M06-SX gives GaGeS3 (P-31m) a median energy of the optical transitions of 6.501 eV. PBEsol predicts that Te2SeSO8 (Cm) has a median energy of the optical transitions of 6.134 eV and an energy of mixing from TeSO4 and TeSeO4 in the Ima2 structure of -1.042 meV/atom. MVS predicts that cadmium selenide (CdSe) (P42/mnm) has a median energy of the optical transitions of 6.210 eV. r²SCAN+D3(BJ) predicts that Be2Si2NAs3 (C2) has a median energy of the optical transitions of 4.973 eV. evGW0@r²SCAN gives Ir3RhP8 (P1) a median energy of the optical transitions of 4.862 eV. HSE06 gives cadmium zinc oxide (CdZn4O5) (I-4) a median energy of the optical transitions of 8.854 eV. HSEsol+SOC predicts that Ca6Si2NF (Fm-3m) has a median energy of the optical transitions of 2.847 eV. r2SCAN predicts that sodium copper arsenide (Na5CuAs2) (C2/m) has a median energy of the optical transitions of 3.628 eV.